r2SCAN+rVV10 gives the reaction Ge-H* + WF6 → Ge-WF5* + HF (ligand exchange on a hydrogen-ended surface) on Ge(111), with one H on each top Ge atom (1.25 nm² cell) (remark: not checked against measurements) an Ea from the adsorbed state of 1.59 eV, a ΔETS with reactants at infinite separation as reference of 1.34 eV, a reverse activation energy from the adsorbed products of 0.61 eV and an energetic span of the reaction path, desorption included (largest rise from any state to a later one) of 1.59 eV.
HSE06-D3(BJ)//r2SCAN+rVV10 gives the reaction O-H* + Ta(NMe2)5 → O-Ta(NMe2)4* + HNMe2 (first ligand exchange) on hydroxylated monoclinic HfO2(-111) with 2.3 terminal OH, 2.3 bridging OH and 2.3 H2O per nm² (surface cell area 1.31 nm²) (remark: r2SCAN+rVV10 missed its lab check on barriers) an Ea from the adsorbed state of 0.22 eV, a ΔETS with reactants at infinite separation as reference of -0.92 eV and a reverse activation energy from the adsorbed products of 0.51 eV.
r2SCAN+rVV10 predicts that the reaction O-AlMeCl* + H → O-AlCl* + CH4 (ligand's removal by a hydrogen atom; following O-H* + AlMe2Cl → O-AlMeCl* + CH4; the grafted Al is bonded to one O and one OH of the surface) on α-cristobalite SiO2(101) with 4.9 single silanols per nm² (1.63 nm² cell) (remark: not checked against measurements) has an activation energy Ea measured from the adsorbed state of 0.87 eV, a saddle-point energy relative to the reactant asymptote of 0.79 eV, a reverse activation energy relative to the adsorbed products of 1.86 eV and an overall barrier for reaction and desorption, taken as the largest uphill energy difference from any earlier to any later state of 0.87 eV.
r2SCAN+rVV10 predicts that the reaction SiH3Cl(g) → SiH2Cl* + H* (dissociative adsorption) at two top atoms that face each other across a trough (bare Si and bare Si) on otherwise hydrogen-terminated Si(110) surface (surface cell area 1.25 nm²) (remark: this method missed its lab check on barriers) has an Ea from the adsorbed state of 0.16 eV, a ΔETS with reactants at infinite separation as reference of -0.08 eV, a backward reaction barrier of 2.34 eV and a max(Ej − Ei) over all states i and later states j of the reaction path of 0.16 eV.
r2SCAN+rVV10 gives the reaction N-H* + AlCl3 → N-AlCl2* + HCl (first ligand exchange) on TiN(111), with a full layer of NH in the places of the next N (0.93 nm² cell) (remark: this method missed its lab check on barriers) an Ea from the adsorbed state of 0.94 eV, a ΔETS with reactants at infinite separation as reference of -1.11 eV, a reverse activation energy from the adsorbed products of 0.17 eV and an energetic span of the reaction path, desorption included (largest rise from any state to a later one) of 1.20 eV.
HSE06-D3(BJ)//r2SCAN+rVV10 predicts that the etch step *TiF + HF(g) → *TiF-F + H (on 1 O) (HF splitting its H-F bond; once the site has reacted with 1 HF) on bare rutile TiO2(110) (1.15 nm² cell) (remark: not checked against measurements; a higher saddle may lie on the way; sensitive to the slab's thickness) has an Ea from the adsorbed state of 0.92 eV, a saddle-point energy relative to the separated reactants of 0.11 eV and a backward reaction barrier of 0.29 eV.
ωB97M-V//r2SCAN+rVV10 predicts that the ligand transfer F* + Al(CH3)3 → CH3* + AlF(CH3)2, which hands CH3 to a top Al atom (originally bonded to 3 O and 3 F; already with 2 CH3 in place of as many F) on fluorinated α-Al2O3(0001), with 15.3 F per nm² (1.37 nm² cell) (remark: r2SCAN+rVV10 missed its lab check on barriers; a lower path may exist; a surface atom is also pulled from its site; other bonds change too; the saddle may be that of another motion) has an Ea from the adsorbed state of 1.22 eV, a saddle-point energy relative to the separated reactants of 0.71 eV, an activation energy of the reverse reaction, measured from an intermediate of 0.66 eV and an effective barrier including desorption, defined as the largest rise from any state to a later state of 2.10 eV.
HSE06-D3(BJ)//r2SCAN+rVV10 with a CCSD(T) cluster correction predicts that the reaction H* + H* → H2(g) (recombinative desorption) at the two atoms of the upper terrace's last dimer (Si-H and Ge-H) on hydrogen-covered silicon (001)-2×1 surface containing rebonded SB steps (surface cell area 4.73 nm²) (remark: r2SCAN+rVV10 missed its lab check on barriers) has an activation energy of 2.43 eV and a reverse activation energy from the adsorbed products of 0.69 eV.
r2SCAN+rVV10 predicts that the reaction Si2H6(g) → SiH3* + SiH3* (dissociative adsorption; SiH3 goes to the Ga atom and SiH3 to the As atom) at two bonded surface atoms (bare Ga and bare As) on adsorbate-free GaAs(111)A in its (2×2) phase (surface cell area 1.66 nm²) (remark: this method missed its lab check on barriers) has an Ea from the adsorbed state of 1.65 eV, a ΔETS with reactants at infinite separation as reference of 1.26 eV, a backward reaction barrier of 1.58 eV and a max(Ej − Ei) over all states i and later states j of the reaction path of 1.65 eV.
rev-vdW-DF2//r2SCAN+rVV10 gives the ligand transfer F* + Zn(CH3)2 → CH3* + ZnF(CH3), which hands CH3 to a top Al atom (originally bonded to 5 F) on 5-coordinate surface site on α-AlF3(01-12) (surface unit cell of 1.92 nm²) (remark: r2SCAN+rVV10 missed its lab check on barriers; no saddle was found) an Ea from the adsorbed state of 2.45 eV.
RPBE//r2SCAN+rVV10 gives the reaction O-H* + O-Ga(NMe2)2* → (O)2Ga(NMe2)* + HNMe2 (later ligand exchange; following O-H* + Ga(NMe2)3 → O-Ga(NMe2)2* + HNMe2; the grafted Ga is bonded to one O and one OH of the surface) on β-Ga2O3(010), hydroxylated, terminal OH 5.8 nm⁻², bridging OH 5.8 nm⁻² (surface cell area 1.37 nm²) (remark: r2SCAN+rVV10 missed its lab check on barriers; other bonds change too) an activation energy from an intermediate of 0.21 eV, an activation energy of the reverse reaction starting from an intermediate of 0.23 eV and an energetic span of the reaction path, desorption included (largest rise from any state to a later one) of 0.21 eV.
rev-vdW-DF2//r2SCAN+rVV10 predicts that the reaction N-SiBr3* + NH3 → N-SiBr2(NH2)* + HBr (co-reactant's ligand exchange; following N-H* + SiBr4 → N-SiBr3* + HBr; the grafted Si is bonded to one NH of the surface) on β-Si3N4(0001) slab with 6.0 NH2 and 6.0 NH surface sites per nm² (1.50 nm² surface cell) (remark: r2SCAN+rVV10 missed its lab check on barriers) has an activation energy Ea measured from the adsorbed state of 0.55 eV, a saddle-point energy relative to the reactant asymptote of 0.16 eV, a backward barrier from an intermediate of 0.42 eV and an overall barrier for reaction and desorption, taken as the largest uphill energy difference from any earlier to any later state of 0.68 eV.
RPBE//r2SCAN+rVV10 predicts that the ligand transfer F* + SiI(CH3)3 → I* + SiF(CH3)3, which hands I to a top Li atom (originally bonded to 5 F) on (100) LiF surface (surface unit cell of 1.18 nm²) (remark: r2SCAN+rVV10 missed its lab check on barriers) has an Ea from the adsorbed state of 1.56 eV, a saddle-point energy relative to the separated reactants of 1.87 eV and a reverse activation energy from the adsorbed products of 0.92 eV.
RPBE//r2SCAN+rVV10 predicts that the reaction O-In(acac)2* + H2O → O-In(OH)(acac)* + Hacac (co-reactant's ligand exchange; following O-H* + In(acac)3 → O-In(acac)2* + Hacac; the grafted In is bonded to two O of the surface) on amorphous InGaZnO4 with an areal OH density of 6.9 groups/nm² (surface cell area 1.16 nm²) (remark: r2SCAN+rVV10 missed its lab check on barriers; a higher saddle may lie on the way; one patch of a glass that a learned potential made) has an activation energy (largest minimum-to-saddle rise) of 1.26 eV and a ΔETS with reactants at infinite separation as reference of 0.61 eV.
r2SCAN+rVV10 predicts that the reaction OH* + H* → H2O(g) (recombinative desorption) at an adatom and the nearest rest atom (N-H and In-OH) on otherwise H-covered InN(0001)-2×2 with N adatoms (1.30 nm² cell) (remark: this method missed its lab check on barriers; a structure isn't fully relaxed; no saddle was found) has an activation energy of 3.26 eV.
HSE06-D3(BJ)//r2SCAN+rVV10 gives the etch step SOCl2(g) → Cl (on 4 Sr) + SOCl (on 1 O and 3 Sr), with the surface's Ti-O, Sr-O, Sr-O and Sr-O parted (SOCl2 breaking its S-Cl bond) on pristine tetragonal SrTiO3(001) with SrO termination (surface unit cell of 1.21 nm²) (remark: not checked against measurements; a higher saddle may lie on the way; a lower path may exist; the path starts from an adduct; the saddle covers only a later part of the step; the saddle may be that of another motion) an activation energy from the initial state of 0.14 eV, a saddle-point energy relative to the separated reactants of -4.29 eV and a largest cumulative energy rise between any state and a later one on the reaction pathway of 0.14 eV.